Calculated properties

| Crystal | Symmetry | Theory | Remark | ΔE_mix vs. Cm In2AlGaSe4 and Cm In2AlGaTe4 [meV/atom] |
|---|---|---|---|---|
| In2AlGaTeSe3 | Cm | r²SCANh | doubtful: it includes the strain energy of another functional's geometry | 9.850 |